Q: What does PBEsol give for an arsenic atom occupying a tellurium lattice site in rhombohedral Hg2 S1 Te1 (R3m) (1/7 substitution)?
A: The substitution energy is 0.68 eV.

Task: estimate the rSCAN result for VSiC2 (P3m1).
Answer: density of states within about 0.4 eV of the Fermi level 0.318 states/eV per atom, spin polarisation near the Fermi level 86.08 % and largest spin moment on one atom 0.818 μB

Task: estimate the PBE result for a neutral gallium vacancy (site 2 of 2) in defect chalcopyrite zinc gallium telluride (supercell size: 35 atoms).
Answer: net spin moment of the cell 1 μB and largest spin moment on one atom 0.192 μB

Task: estimate the PBEsol result for a (001) film of HfSi2 (about 9 Å thick, with Ti for the outermost Hf).
Answer: density of states within about 0.2 eV of the Fermi level 0.384 states/eV per atom